Calculated properties

## K1 Na1 O3 Ti1 (C2/c)
r2SCAN results
effective mass of electrons: 5.60 m0

## Cs1 F6 Ni1 Sc1 (Imma)
r²SCAN+U results
effective mass of electrons: 29.00 m0

## Br8 Cs2 Th1 (C2/m)
r²SCAN+rVV10 results
effective mass of electrons: 11.00 m0

## BaRuZnH6 (P312)
r2SCAN results
effective mass of electrons: 1.20 m0

## Ca2 F8 Mo1 (C2/m)
r²SCAN+U results
effective mass of electrons: 2.00 m0

## Ba2 F9 Fr1 Zn2 (R3m)
r2SCAN results
effective mass of electrons: 0.47 m0

## Br5 Cs2 In1 (I4mm)
r²SCAN+rVV10 results
effective mass of electrons: 0.51 m0

## B2 Br8 Sr1 (C2/c)
r²SCAN+rVV10 results
effective mass of electrons: 1.60 m0